First-principles data

At the DFT-PBEsol level, the Ba-In-Ir-Sn compound BaIn2Ir4Sn4 [I-42m, No. 121] shows a B_0 of 124 GPa.